Bi4V2O11 in Cm | r²SCAN | static dielectric constant: 35 [experiment: Bi4V2O11 (phase not stated): static permittivity = 63 (combustion-synthesised material)]
Ag3Ga3SiSe8 in #81 | r2SCAN and r2SCAN+rVV10 | static dielectric constant: 10
InSbSe in Cm | r2SCAN and r2SCAN+rVV10 | static dielectric constant: 18
sodium yttrium bromide (Na3YBr6) in #14 | r2SCAN and r2SCAN+rVV10 | static dielectric constant: 11
BaLaBiNiO6 in #1 | r2SCAN+U and HSE06 | static dielectric constant: 19
Ba2YbBiO6 in #148 | r2SCAN and PBEsol+U | static dielectric constant: 24
Nd4O4Se3 in #38 | r²SCAN | static dielectric constant: 21
Al2TeS2 in #109 | r2SCAN and r2SCAN+rVV10 | static dielectric constant: 7
rhombohedral tetracesium lead hexabromide | r2SCAN and r2SCAN+rVV10 | static dielectric constant: 7
Cu2HgSiTe2S2 in #5 | r²SCAN | static dielectric constant: 15
Bi2ScInO6 in #146 | r²SCAN | static dielectric constant: 34
CaMgIn4S8 in #160 | r²SCAN | static dielectric constant: 13
BaSr3Mn4O12 in #187 | r2SCAN+U and HSE06 | static dielectric constant: 29
RbAu(SO4)2 in #2 | r²SCAN | static dielectric constant: 6
neodymium orthoarsenate (NdAsO4) in #14 | r²SCAN | static dielectric constant: 12
Y2SnTe4 in #12 | r2SCAN and r2SCAN+rVV10 | static dielectric constant: 30